Computed values

DD-RSH-CAM predicts that the Ag_Ge defect in GeSi₃ (No. 115) (ordered alloy) has an Ag–Si nearest-neighbour bond length for charge +1 of 2.47 angstrom, a silver displacement from the lattice site in the +1 charge state of 0.04 angstrom, an Ag–Si nearest-neighbour bond length for charge 0 of 2.45 angstrom, a silver displacement from the lattice site in the 0 charge state of 0.01 angstrom, an Ag–Si nearest-neighbour bond length for charge -1 of 2.42 angstrom and a silver displacement from the lattice site in the -1 charge state of 0.05 angstrom.